{"compound": "ordered AlSb0.75As0.25", "space_group": "P-43m", "system": "Ta_i, ordered alloy", "method": "r2SCAN+rVV10", "Bader charge on Ta for defect charge state q = +2 [e]": 0.63, "Bader charge on Ta for defect charge state q = +1 [e]": 0.32, "Bader charge on Ta for defect charge state q = 0 [e]": 0.10}